compound & space group & case & functional & E$_{surf}$ [J/m²] \\
\hline
PtNb & Pmma, No. 51 & (100) surface plane, 9.2 Å film & PET-OMat-S (machine-learned potential) & 1.90 \\